When gaseous cyclo[CH(CH(CH3)2)CH2CH2CH(CH3)CH2CH2] (10 Pa in 100 Pa of N2) is calculated with unimolecular rate theory on r²SCAN-D4//PBE0-D3(BJ) (remark: the same calculation in ωB97M-V missed its lab check on main-group rates; faster routes may be missing), the log10(k_max / s⁻¹) for total one-step unimolecular decomposition at 100 °C, with k_max an upper bound is -20.5, the log10(k_max / s⁻¹) for total one-step unimolecular decomposition at 200 °C, with k_max an upper bound is -11.6, the log10(k_max / s⁻¹) for total one-step unimolecular decomposition at 300 °C, with k_max an upper bound is -5.8, the log10(k_max / s⁻¹) for total one-step unimolecular decomposition at 400 °C, with k_max an upper bound is -1.7 and the temperature at which the upper bound on the total single-step unimolecular decomposition rate constant reaches 0.01 s⁻¹ is 390 °C.

We ran r2SCAN on a hydrogen interstitial paired with an aluminum-for-yttrium substitution (H_i–Al_Y) in bixbyite Y2O3 (charge +1, C1 symmetry, local vibrational mode: the 4th highest of 6) (remark: the structure may be metastable in r2SCAN; may lie within the host's longitudinal optical band) and found that its kinetic energy distribution (KED) fraction for one oxygen atom in the vicinity of the defect is 0.17, its proportion of the vibrational mode's kinetic energy localised on the aluminum of the defect is 0.15, its modal KE fraction (O neighbour, 1.83 Å from defect Al) is 0.14, its modal KE fraction (O neighbour, 1.82 Å from defect Al) is 0.07, its kinetic energy distribution (KED) fraction for the more strongly contributing of 2 O atoms located 1.85 Å from the defect Al is 0.06 and its KE(O)/KE(mode) for O at 1.85 Å from defect Al (lower ratio of 2 such atoms) is 0.02.

We ran r²SCAN ΔSCF on r²SCAN+rVV10 geometries on a surface Ru atom (bonded to 6 Al and 4 Ru, and to C and O of the adsorbate; 0.1 Å above the adsorbate-free surface's top heavy atom; one of 2 alike) beside intact adsorbed Co(CO)3(NO) on bare RuAl(110) (coverage 1.00 per nm²) (remark: its lab check passed, but had no case like this; at best metastable, as a reacted form is lower) and found that its binding energy offset of the ruthenium 3d5/2 photoemission peak from the substrate's own peak is 0.19 eV, its ΔBE_initial(Ru 3d5/2) vs. substrate peak is 0.25 eV and its Ru 3d5/2 XPS shift due to final-state effects, measured from the substrate's own peak is -0.06 eV.

We ran PBEsol ΔSCF on HSE06 geometries on the mean line of the regular Hf atoms inside the amorphous HfO2 in a stack of non-crystalline HfO2 layer over a non-crystalline InGa3Zn2O8 underlayer (remark: one small model of the interface) and found that its offset of the Hf 4f binding energy, referenced to the amorphous InGa3Zn2O8 VBM, from the vacuum-referenced value for HfF4 vapor is -10.57 eV.

When the gas-phase reaction Ge(NH2)(NMe2)3 → Ge(NMe2)3 + NH2 is calculated with PBE0-D3(BJ) (remark: not checked against measurements), the bond-breaking enthalpy at 298 K is 341.7 kJ/mol and the reaction entropy at a temperature of 298 K and a pressure of 1 bar is 168 J/(mol K).

We ran r2SCAN on a near-interface Si DB (three O back bonds) in nitrided SiO2 on Si(110) (6.1 Å into the amorphous SiO2 from interface 1, total charge 0, reaction: Si• + H2 → Si-H + H) (remark: one path at one site in one model; only H's modes are counted; the same calculation in HSE06 missed its lab check) and found that its ΔZPE of the forward barrier for H is -0.115 eV, its change in forward barrier height due to zero-point energy, deuterated is -0.081 eV, its zero-point shift of the backward barrier, protium is -0.059 eV, its ZPVE correction to the reverse reaction barrier with D is -0.042 eV, its zero-point energy contribution to ΔE of reaction, with hydrogen is -0.056 eV and its reaction-energy shift from zero-point motion for ²H is -0.040 eV.

We ran ωB97M-V//ωB97X-D3(BJ) on the gas-phase dissociation Hf(OEt) → Hf + OEt (remark: not checked against measurements; an atom's spin-orbit lowering may be too small; a structure keeps a stray imaginary mode) and found that its energy required to break the bond at T = 0 K is 5.13 eV.

When the gas-phase dissociative electron attachment e⁻ + ZnEt(OMe) → ZnEt + OCH3⁻ is calculated with ωB97M-V//ωB97X-D3(BJ) (remark: not checked against measurements), the thermodynamic energy threshold E_thr at 0 K is 2.15 eV.

We ran r²SCAN on r²SCAN+rVV10 geometries on a surface Co atom (bonded to 9 Co, and to Si of the adsorbate; 0.1 Å above the adsorbate-free surface's top heavy atom; one of 2 alike) beside reacted SiHMe3 (split into C3H9Si (on Co) and H (on Co)) on clean Co(0001) (coverage 1.19 per nm²) (remark: other products may be lower) and found that its ground-state Bader charge of Co is 0.04 e, its Bader charge on Co in the core-hole state, including the charge of the hole is -0.07 e, its local spin moment ms(Co) in the ground state is 1.85 μ_B and its on-site spin magnetic moment μs of Co (XPS final state, with core hole) is 0.50 μ_B.

We ran PBEsol + Landauer transport on cobalt at the Σ13 (510) symmetric tilt boundary about the [001] axis in fcc copper (substituting for Cu, 1.02 solute atoms per nm²) (remark: the same calculation in r2SCAN missed its lab check on pure metals' clean boundaries; the functionals differ widely on the added resistance; what a magnetic solute adds depends strongly on the functional; may not be converged) and found that its AR_↑ is 0.235 fΩ m² and its RA of the spin-down channel alone is 0.505 fΩ m².

When subsurface interstitial F under the Al(111) surface (2.0 F atoms/nm², most stable site up to 2.15 Å deep) is calculated with RPBE on rescaled rev-vdW-DF2 geometries (remark: the same calculation in rev-vdW-DF2 missed its lab check on pure metals; reference state: has an imaginary mode, so a lower structure may lie near), the energy relative to the adsorbed state F* is 1.82 eV.

When a 4-atom Ir cluster on Ir(111) (unreacted with the surface) is calculated with r²SCAN+rVV10 (remark: this method missed its lab check; a larger cell may hold a lower, longer shape), the energy of the heaped or upright form less the flat-lying form is 0.63 eV.

When the gas-phase reaction SiCl(CH3)3 + Si(NH2)3 → Si(CH3)3 + SiCl(NH2)3 (second reactant: a molecular model of a K centre, which is a threefold Si with an unpaired electron; surface modeled: silicon nitride) is calculated with ωB97M-V//ωB97X-D3(BJ) (remark: not checked against measurements), the ΔHr(T = 298 K) is -6.0 kJ/mol, the reaction Gibbs energy ΔrG at 100 °C and 1 bar is -4.9 kJ/mol, the reaction Gibbs energy ΔrG at 200 °C and 1 bar is -4.6 kJ/mol, the reaction Gibbs energy ΔrG at 300 °C and 1 bar is -4.4 kJ/mol and the reaction Gibbs energy ΔrG at 400 °C and 1 bar is -4.2 kJ/mol.

We ran HSE06 on W on Si's site in 4H-SiC in P63mc (4H polytype, charge 0, spin 1, on the quasi-cubic site of Si, about C3v symmetry, nucleus: Si with 4 C at 1.87 to 1.91 Å, 3.03 Å from the atom with the most spin, mean of 3 alike) (remark: the isotropic part lacks core polarization) and found that its ²⁹Si principal hyperfine coupling constant (smallest in magnitude) is -32.8 MHz, its intermediate-magnitude principal value of the ²⁹Si hyperfine tensor is -33.3 MHz and its ²⁹Si A-tensor eigenvalue of greatest magnitude is -37.5 MHz.

When an ordered alloy with C on 1 of 8 N sites in AlN in P63mc (wurtzite structure, neutral Al8N7C cell of symmetry Cm, in tension along [0001], other stresses relaxed) is calculated with PBEsol (remark: not checked against measurements; the functionals may not fail in the same way; the cell distorts with no load, and only one orientation of that was followed; earlier instabilities weren't tested), the tensile σ_ideal (first true-stress peak) is 38.9 GPa, the engineering tensile strain at peak stress is 15 % and the change in ideal tensile strength relative to the pure host is -5.2 %.

We ran LAK ΔSCF on r²SCAN geometries on a Ga atom (neighbours O at 1.85, 1.91, 1.93, 1.95 and 1.96 Å; nearest metal Ga at 2.94 Å; 2.54 Å from the defect) at interstitial H (charge +1; as a hydroxyl; nearest metals Ga at 2.5 Å, Ga at 2.6 Å, In at 2.7 Å, In at 3.0 Å and In at 3.0 Å) in amorphous oxide of In and Ga in the atomic ratio 1:1 (remark: not checked against measurements; a learned potential made the glass; without the cell's charged background, about 0.2 eV higher per unit of positive charge) and found that its Ga 2p chemical shift in binding energy, referenced to the average of all Ga sites in the defect-free film is -0.19 eV.